First-principles data

Task: estimate the optB88-vdW//rev-vdW-DF2 result for the elementary step C2H5* + * → CH3* + CH2* on Ru(0001) (remark: not checked against measurements).
Answer: ΔE_rxn (species adsorbed separately) -0.24 eV

Q: What does RPBE//r2SCAN+rVV10 give for the reaction NMe3 → C3H8N* + H* (by C-H scission; NMe3 = trimethylamine) on bare (110) face of molybdenum (simulation cell cross-section 1.12 nm²) (remark: not checked against measurements)?
A: The ΔE, separated reactants → adsorbed products is -0.56 eV.